Relaxed structures from a DFT study of Pd on Ge's site at the perfect screw dislocation in Ge (Fd-3m)

They can include metastable forms and reference structures, such as a clean host or a free molecule. Learned potentials proposed many of the starting structures, and made any amorphous part.

The defect in the dipole's cell (Ge575Pd, charge -2), relaxed in r2SCAN:
576
Lattice="21.2816 -19.7002 2.0054 20.7081 19.7002 -2.014 0 0 16.0607" pbc="T T T"
Ge 30.178 10.246 -0.999
Ge 27.846 9.465 -0.77
Ge 13.866 6.912 -0.663
Ge 13.869 9.372 -0.734
Ge 25.532 6.184 -0.559
Ge 16.188 10.212 -0.586
Ge 23.178 10.283 -0.565
Ge 16.182 12.673 -0.555
Ge 25.488 13.588 -0.604
Ge 18.556 6.138 -0.489
Ge 20.871 6.981 -0.477
Ge 20.859 9.441 -0.522
Ge 23.167 12.745 -0.512
Ge 18.498 13.512 -0.471
Ge 18.59 3.68 -0.342
Ge 18.468 15.972 -0.333
Ge 20.776 16.823 -0.307
Ge 20.706 19.28 -0.05
Ge 33.658 0.347 -0.03
Ge 16.449 0.38 -0.033
Ge 40.792 0.403 0.008
Ge 14.192 -0.478 0.055
Ge 5.832 0.476 0.098
Ge 25.757 -3.667 0.405
Ge 14.12 -2.941 0.371
Ge 5.71 2.924 0.38
Ge 36.075 3.646 0.414
Ge 28.077 -2.829 0.539
Ge 30.248 0.415 0.501
Ge 33.765 2.786 0.601
Ge 8.043 3.674 0.628
Ge 11.827 -6.297 0.747
Ge 11.841 -3.877 0.66
Ge 8.047 6.154 0.73
Ge 30.468 -6.948 0.855
Ge 31.358 6.963 0.882
Ge 10.361 9.429 1
Ge 31.36 9.423 0.958
Ge 9.473 -6.992 1.084
Ge 10.362 6.96 1.083
Ge 32.766 -6.087 1.183
Ge 32.735 -3.572 1.225
Ge 29.017 6.225 1.201
Ge 12.691 10.223 1.216
Ge 29.017 3.784 1.266
Ge 26.68 10.284 1.285
Ge 26.677 12.754 1.349
Ge 7.066 -2.776 1.441
Ge 12.754 2.797 1.401
Ge 15.053 6.107 1.392
Ge 17.363 9.403 1.437
Ge 24.353 9.466 1.424
Ge 15.007 13.5 1.436
Ge 22.046 6.166 1.539
Ge 17.372 6.944 1.49
Ge 24.363 7.006 1.457
Ge 19.68 10.244 1.485
Ge 19.668 12.704 1.529
Ge 21.983 13.546 1.52
Ge 4.751 -3.643 1.571
Ge 35.087 -2.9 1.573
Ge 26.722 2.902 1.588
Ge 15.071 3.646 1.552
Ge 10.756 -0.571 1.676
Ge 19.766 2.857 1.701
Ge 22.073 3.705 1.677
Ge 21.949 16.004 1.668
Ge 34.97 -0.445 1.89
Ge 26.679 0.442 1.916
Ge 17.544 -0.452 2.035
Ge 24.409 -0.404 1.993
Ge 2.283 0.438 1.994
Ge 12.972 0.37 1.968
Ge 19.848 0.402 1.98
Ge 37.296 0.386 1.999
Ge 6.969 -0.344 2.126
Ge 20.032 -16.841 2.279
Ge 22.339 -15.987 2.3
Ge 22.242 -3.696 2.299
Ge 17.599 -2.91 2.273
Ge 24.549 -2.848 2.343
Ge 22.319 -13.527 2.434
Ge 19.961 -6.996 2.438
Ge 22.274 -6.153 2.447
Ge 15.292 -3.757 2.38
Ge 37.258 2.834 2.364
Ge 4.54 3.742 2.394
Ge 17.662 -12.753 2.48
Ge 24.635 -12.684 2.513
Ge 17.656 -10.295 2.532
Ge 24.635 -10.222 2.543
Ge 19.971 -9.454 2.482
Ge 15.303 -6.214 2.525
Ge 15.345 -13.591 2.58
Ge 26.961 -6.918 2.615
Ge 10.628 -2.899 2.606
Ge 12.987 -9.502 2.738
Ge 26.953 -9.377 2.681
Ge 12.989 -7.05 2.742
Ge 29.32 -3.642 2.68
Ge 32.549 3.677 2.696
Ge 29.299 -6.116 2.805
Ge 9.201 3.006 2.759
Ge 32.544 6.134 2.83
Ge 9.101 0.595 3.049
Ge 30.177 10.263 3.02
Ge 30.098 0.613 3.074
Ge 33.969 -7.013 3.198
Ge 8.301 -6.131 3.161
Ge 30.199 3.027 3.246
Ge 11.551 6.115 3.16
Ge 8.32 -3.657 3.289
Ge 31.634 -2.861 3.327
Ge 11.553 3.644 3.313
Ge 27.854 6.998 3.272
Ge 13.864 9.407 3.277
Ge 27.85 9.464 3.265
Ge 13.872 6.939 3.352
Ge 16.19 10.22 3.426
Ge 23.174 10.275 3.447
Ge 25.484 13.576 3.398
Ge 18.548 6.13 3.523
Ge 25.53 6.192 3.462
Ge 20.865 6.975 3.534
Ge 20.855 9.435 3.491
Ge 16.178 12.68 3.455
Ge 23.165 12.735 3.499
Ge 18.495 13.519 3.543
Ge 36.268 -3.741 3.574
Ge 3.545 -2.84 3.641
Ge 16.264 2.821 3.62
Ge 25.55 3.734 3.589
Ge 38.579 -2.905 3.696
Ge 23.243 2.889 3.707
Ge 18.578 3.67 3.668
Ge 18.467 15.979 3.683
Ge 20.775 16.826 3.712
Ge 38.529 -0.446 3.946
Ge 27.959 -0.339 3.914
Ge 3.378 -0.394 3.99
Ge 21.013 -0.421 4.017
Ge 16.309 0.373 3.989
Ge 23.298 0.435 3.982
Ge 33.977 0.387 4.036
Ge 40.833 0.402 4.001
Ge 20.697 19.28 3.997
Ge 13.992 -0.492 4.103
Ge 5.637 0.458 4.079
Ge 23.518 -16.808 4.28
Ge 18.863 -16.024 4.327
Ge 18.767 -3.728 4.299
Ge 21.072 -2.875 4.274
Ge 18.792 -6.186 4.438
Ge 25.748 -3.641 4.418
Ge 14.117 -2.94 4.384
Ge 31.774 -0.569 4.364
Ge 5.71 2.921 4.396
Ge 36.067 3.647 4.439
Ge 18.835 -13.563 4.465
Ge 25.807 -13.502 4.524
Ge 21.151 -12.719 4.454
Ge 21.143 -10.257 4.493
Ge 23.462 -9.415 4.535
Ge 16.479 -7.027 4.521
Ge 23.455 -6.953 4.481
Ge 28.065 -2.782 4.534
Ge 14.168 -12.778 4.635
Ge 16.482 -9.484 4.555
Ge 25.775 -6.108 4.576
Ge 11.786 -3.689 4.636
Ge 33.747 2.808 4.598
Ge 28.129 -12.685 4.694
Ge 14.169 -10.326 4.699
Ge 28.131 -10.228 4.705
Ge 11.782 -6.169 4.749
Ge 7.99 3.857 4.682
Ge 8.002 6.277 4.76
Ge 30.468 -6.982 4.881
Ge 31.353 6.968 4.899
Ge 30.46 -9.442 4.957
Ge 10.364 9.428 5.018
Ge 31.355 9.428 4.974
Ge 9.466 -6.972 5.109
Ge 10.358 6.969 5.091
Ge 32.823 -6.288 5.209
Ge 32.831 -3.867 5.273
Ge 29.035 6.171 5.254
Ge 12.697 10.205 5.266
Ge 26.664 10.306 5.296
Ge 7.074 -2.815 5.423
Ge 12.766 2.758 5.449
Ge 29.033 3.702 5.356
Ge 15.049 6.099 5.406
Ge 24.347 9.468 5.44
Ge 26.661 12.764 5.366
Ge 17.371 6.939 5.507
Ge 24.352 7.009 5.473
Ge 17.362 9.402 5.451
Ge 19.682 10.243 5.499
Ge 19.67 12.705 5.541
Ge 15.015 13.486 5.461
Ge 21.989 13.548 5.533
Ge 4.757 -3.663 5.575
Ge 35.109 -2.931 5.595
Ge 26.709 2.922 5.612
Ge 15.08 3.629 5.572
Ge 22.038 6.17 5.552
Ge 9.068 0.55 5.695
Ge 19.757 2.859 5.711
Ge 22.064 3.711 5.689
Ge 21.958 16.009 5.682
Ge 26.802 0.471 5.913
Ge 17.539 -0.454 6
Ge 35.182 -0.468 5.95
Ge 6.853 -0.391 5.997
Ge 24.494 -0.389 6.01
Ge 19.823 0.404 5.967
Ge 37.443 0.375 6.024
Ge 12.859 0.324 6.135
Ge 2.288 0.434 6.062
Ge 20.046 -16.844 6.292
Ge 22.352 -15.995 6.313
Ge 22.246 -3.689 6.318
Ge 17.588 -2.909 6.279
Ge 22.328 -13.534 6.449
Ge 15.285 -3.758 6.399
Ge 24.557 -2.837 6.368
Ge 37.276 2.82 6.372
Ge 4.54 3.739 6.407
Ge 17.659 -12.754 6.5
Ge 24.642 -12.691 6.529
Ge 17.652 -10.294 6.548
Ge 19.969 -9.453 6.502
Ge 19.961 -6.994 6.457
Ge 15.302 -6.216 6.532
Ge 22.276 -6.149 6.465
Ge 15.341 -13.593 6.605
Ge 24.634 -10.232 6.558
Ge 26.951 -6.952 6.623
Ge 9.2 2.876 6.63
Ge 12.979 -9.492 6.724
Ge 26.959 -9.418 6.689
Ge 12.98 -7.034 6.708
Ge 29.267 -3.667 6.666
Ge 32.508 3.64 6.725
Ge 29.275 -6.136 6.814
Ge 10.63 -3.023 6.768
Ge 32.523 6.114 6.84
Ge 31.729 -0.627 6.969
Ge 30.171 10.26 7.036
Ge 10.728 -0.614 7.063
Ge 8.28 -6.125 7.185
Ge 31.622 -3.04 7.204
Ge 11.529 6.11 7.17
Ge 33.981 -7.044 7.277
Ge 8.28 -3.658 7.337
Ge 11.512 3.637 7.296
Ge 27.832 7.039 7.261
Ge 13.869 9.37 7.302
Ge 27.837 9.487 7.265
Ge 30.192 2.885 7.366
Ge 13.866 6.911 7.369
Ge 16.188 10.209 7.443
Ge 25.489 13.585 7.426
Ge 18.557 6.139 7.542
Ge 25.522 6.197 7.474
Ge 20.859 9.441 7.51
Ge 23.178 10.282 7.466
Ge 16.182 12.67 7.478
Ge 23.167 12.745 7.519
Ge 36.279 -3.757 7.597
Ge 3.563 -2.844 7.648
Ge 16.286 2.83 7.647
Ge 25.536 3.741 7.614
Ge 20.873 6.981 7.555
Ge 18.497 13.509 7.561
Ge 38.583 -2.911 7.721
Ge 23.229 2.893 7.718
Ge 18.593 3.681 7.69
Ge 18.469 15.968 7.703
Ge 20.775 16.821 7.725
Ge 33.854 0.31 7.91
Ge 38.537 -0.459 8.016
Ge 3.513 -0.394 8.018
Ge 20.974 -0.421 8.013
Ge 27.838 -0.393 8.024
Ge 16.454 0.383 8
Ge 23.27 0.436 7.962
Ge 40.815 0.401 8.041
Ge 20.702 19.275 7.995
Ge 14.196 -0.476 8.087
Ge 5.831 0.475 8.13
Ge 23.515 -16.807 8.308
Ge 18.871 -16.023 8.337
Ge 18.756 -3.725 8.31
Ge 21.059 -2.875 8.284
Ge 30.05 0.56 8.279
Ge 25.747 -3.665 8.432
Ge 14.12 -2.938 8.403
Ge 5.711 2.922 8.414
Ge 36.067 3.617 8.44
Ge 18.841 -13.565 8.479
Ge 25.81 -13.503 8.548
Ge 21.154 -12.721 8.465
Ge 21.144 -10.263 8.507
Ge 23.459 -9.421 8.549
Ge 16.467 -7.03 8.537
Ge 23.451 -6.962 8.496
Ge 18.781 -6.186 8.453
Ge 16.473 -9.489 8.571
Ge 25.77 -6.127 8.587
Ge 28.064 -2.822 8.575
Ge 33.752 2.748 8.572
Ge 14.148 -12.775 8.652
Ge 14.147 -10.307 8.71
Ge 11.841 -3.873 8.691
Ge 8.044 3.671 8.659
Ge 28.124 -12.667 8.76
Ge 28.126 -10.215 8.751
Ge 11.827 -6.293 8.779
Ge 8.046 6.151 8.762
Ge 30.462 -6.976 8.892
Ge 31.355 6.967 8.919
Ge 30.462 -9.441 8.974
Ge 10.358 9.423 9.036
Ge 31.359 9.429 8.988
Ge 9.471 -6.982 9.118
Ge 10.361 6.955 9.116
Ge 32.786 -6.194 9.233
Ge 29.001 6.272 9.247
Ge 32.787 -3.733 9.308
Ge 28.995 3.853 9.326
Ge 12.691 10.204 9.265
Ge 26.678 10.288 9.327
Ge 12.754 2.799 9.433
Ge 15.052 6.11 9.427
Ge 26.676 12.758 9.385
Ge 7.061 -2.772 9.47
Ge 17.373 6.945 9.522
Ge 24.362 7.01 9.496
Ge 17.362 9.404 9.469
Ge 24.351 9.47 9.46
Ge 19.68 10.244 9.516
Ge 15.006 13.488 9.473
Ge 4.75 -3.645 9.603
Ge 35.105 -2.939 9.605
Ge 26.713 2.918 9.617
Ge 15.072 3.648 9.584
Ge 22.046 6.167 9.574
Ge 19.667 12.703 9.562
Ge 21.981 13.545 9.552
Ge 10.756 -0.569 9.708
Ge 19.768 2.858 9.737
Ge 22.076 3.707 9.716
Ge 21.946 16.003 9.701
Ge 34.989 -0.495 9.942
Ge 26.633 0.457 9.946
Ge 24.376 -0.396 10.022
Ge 2.279 0.436 10.031
Ge 12.973 0.371 9.999
Ge 19.849 0.404 10.022
Ge 37.303 0.364 10.023
Ge 17.547 -0.451 10.072
Ge 6.966 -0.341 10.16
Ge 20.038 -16.843 10.313
Ge 22.342 -15.988 10.332
Ge 22.234 -3.699 10.326
Ge 17.599 -2.909 10.306
Ge 15.292 -3.755 10.412
Ge 24.535 -2.844 10.368
Ge 37.251 2.814 10.396
Ge 4.539 3.742 10.426
Ge 22.321 -13.529 10.466
Ge 17.655 -12.769 10.512
Ge 24.634 -12.688 10.543
Ge 19.965 -9.463 10.514
Ge 19.955 -7.002 10.468
Ge 22.268 -6.157 10.477
Ge 15.334 -13.613 10.606
Ge 17.647 -10.307 10.561
Ge 24.632 -10.228 10.573
Ge 26.952 -6.93 10.642
Ge 15.303 -6.213 10.556
Ge 10.625 -2.897 10.637
Ge 26.947 -9.385 10.711
Ge 29.308 -3.666 10.697
Ge 32.552 3.627 10.711
Ge 12.986 -9.498 10.77
Ge 12.989 -7.047 10.773
Ge 29.285 -6.132 10.833
Ge 9.2 3.007 10.792
Ge 32.548 6.097 10.846
Ge 30.128 0.561 10.878
Ge 9.099 0.597 11.08
Ge 30.18 10.262 11.054
Ge 8.299 -6.124 11.195
Ge 30.205 2.968 11.233
Ge 11.549 6.116 11.195
Ge 33.971 -7.04 11.265
Ge 8.314 -3.651 11.319
Ge 31.628 -2.922 11.291
Ge 11.552 3.645 11.345
Ge 27.86 7.002 11.329
Ge 13.861 9.405 11.324
Ge 27.851 9.468 11.31
Ge 13.871 6.938 11.391
Ge 25.483 13.577 11.433
Ge 25.534 6.193 11.498
Ge 20.854 9.435 11.523
Ge 16.188 10.218 11.46
Ge 23.173 10.277 11.482
Ge 16.176 12.677 11.493
Ge 23.164 12.738 11.532
Ge 36.266 -3.755 11.621
Ge 25.561 3.734 11.631
Ge 18.548 6.131 11.556
Ge 20.865 6.976 11.568
Ge 18.492 13.518 11.576
Ge 38.573 -2.909 11.732
Ge 3.542 -2.841 11.671
Ge 16.265 2.821 11.652
Ge 23.253 2.889 11.746
Ge 18.579 3.671 11.702
Ge 18.461 15.979 11.719
Ge 20.768 16.826 11.744
Ge 27.996 -0.332 11.874
Ge 38.493 -0.455 12.003
Ge 3.376 -0.394 12.024
Ge 16.311 0.373 12.022
Ge 23.316 0.435 12.036
Ge 40.803 0.397 12.041
Ge 20.684 19.281 12.028
Ge 13.992 -0.491 12.135
Ge 21.025 -0.42 12.061
Ge 33.892 0.315 12.055
Ge 5.634 0.462 12.111
Ge 23.516 -16.81 12.313
Ge 18.77 -3.73 12.331
Ge 21.077 -2.876 12.307
Ge 31.677 -0.665 12.276
Ge 18.855 -16.032 12.355
Ge 25.745 -3.639 12.431
Ge 14.116 -2.939 12.416
Ge 5.708 2.925 12.428
Ge 18.833 -13.572 12.497
Ge 21.148 -12.722 12.483
Ge 21.142 -10.261 12.524
Ge 23.455 -6.954 12.51
Ge 18.792 -6.189 12.47
Ge 28.053 -2.768 12.534
Ge 36.05 3.625 12.468
Ge 25.806 -13.502 12.555
Ge 16.48 -9.492 12.586
Ge 23.46 -9.416 12.564
Ge 16.478 -7.032 12.551
Ge 25.773 -6.106 12.601
Ge 33.736 2.757 12.624
Ge 14.165 -12.793 12.663
Ge 28.127 -12.686 12.725
Ge 14.166 -10.337 12.727
Ge 28.127 -10.229 12.736
Ge 11.783 -3.688 12.667
Ge 7.989 3.86 12.714
Ge 11.782 -6.168 12.78
Ge 8.001 6.281 12.792
Ge 30.458 -6.981 12.915
Ge 31.369 6.94 12.926
Ge 30.454 -9.441 12.99
Ge 31.36 9.408 12.998
Ge 9.466 -6.971 13.14
Ge 10.355 6.975 13.123
Ge 10.362 9.436 13.05
Ge 32.802 -6.266 13.256
Ge 32.786 -3.836 13.305
Ge 29.062 6.114 13.283
Ge 12.688 10.226 13.305
Ge 26.665 10.306 13.335
Ge 29.085 3.622 13.388
Ge 15.049 6.095 13.44
Ge 26.661 12.765 13.401
Ge 7.07 -2.811 13.455
Ge 12.763 2.759 13.482
Ge 17.37 6.939 13.538
Ge 24.355 7.006 13.508
Ge 17.362 9.402 13.484
Ge 24.348 9.466 13.473
Ge 19.681 10.244 13.53
Ge 15.01 13.493 13.496
Ge 4.754 -3.661 13.607
Ge 35.08 -2.939 13.628
Ge 26.741 2.905 13.643
Ge 15.078 3.626 13.603
Ge 22.039 6.168 13.585
Ge 19.67 12.706 13.572
Ge 21.988 13.551 13.565
Ge 9.068 0.551 13.724
Ge 19.76 2.858 13.744
Ge 22.068 3.71 13.723
Ge 21.956 16.012 13.711
Ge 26.908 0.458 13.946
Ge 17.543 -0.456 14.033
Ge 35.047 -0.493 14.043
Ge 6.852 -0.387 14.026
Ge 24.567 -0.387 14.049
Ge 19.829 0.403 14.004
Ge 2.279 0.435 14.093
Ge 37.343 0.36 14.072
Ge 12.856 0.325 14.165
Ge 20.036 -16.848 14.325
Ge 22.343 -15.997 14.342
Ge 22.259 -3.686 14.349
Ge 17.591 -2.911 14.311
Ge 15.287 -3.761 14.429
Ge 24.575 -2.838 14.396
Ge 37.258 2.812 14.409
Ge 4.537 3.743 14.436
Ge 22.325 -13.536 14.479
Ge 17.654 -12.762 14.529
Ge 19.969 -9.455 14.532
Ge 19.964 -6.994 14.488
Ge 22.281 -6.147 14.495
Ge 15.337 -13.61 14.633
Ge 24.64 -12.69 14.559
Ge 17.652 -10.3 14.579
Ge 24.635 -10.23 14.587
Ge 26.957 -6.94 14.648
Ge 15.302 -6.219 14.562
Ge 26.959 -9.409 14.718
Ge 12.98 -7.039 14.736
Ge 29.261 -3.625 14.653
Ge 9.199 2.877 14.66
Ge 12.981 -9.5 14.753
Ge 29.279 -6.107 14.846
Ge 10.629 -3.023 14.8
Pd 31.642 -0.382 14.793
Ge 32.547 3.627 14.765
Ge 32.537 6.1 14.874
Ge 31.558 -2.77 15.135
Ge 10.726 -0.613 15.093
Ge 8.281 -6.127 15.217
Ge 11.529 6.112 15.2
Ge 33.968 -7.013 15.317
Ge 11.509 3.639 15.329
Ge 27.849 7.008 15.281
Ge 8.278 -3.658 15.364
Ge 30.278 2.745 15.386
Ge 36.261 -3.752 15.63
Ge 25.552 3.725 15.639
Ge 3.562 -2.841 15.678
Ge 16.283 2.826 15.676
Ge 23.241 2.888 15.746
Ge 38.567 -2.908 15.754
Ge 38.503 -0.453 16.038
Ge 3.514 -0.392 16.045
Ge 20.998 -0.421 16.042
Ge 23.306 0.43 15.988
Ge 27.971 -0.394 16.091
Ge 23.511 -16.806 16.336
Ge 18.763 -3.723 16.34
Ge 21.07 -2.875 16.315
Ge 18.856 -16.028 16.366
Ge 18.837 -13.568 16.51
Ge 21.151 -12.722 16.493
Ge 21.145 -10.263 16.537
Ge 23.456 -6.96 16.527
Ge 18.785 -6.184 16.483
Ge 25.81 -13.498 16.578
Ge 16.477 -9.488 16.601
Ge 23.461 -9.419 16.578
Ge 16.47 -7.029 16.566
Ge 25.776 -6.126 16.616
Ge 14.154 -12.776 16.681
Ge 14.151 -10.309 16.74
Ge 28.124 -12.658 16.79
Ge 28.129 -10.202 16.779
Ge 30.465 -9.421 17.005
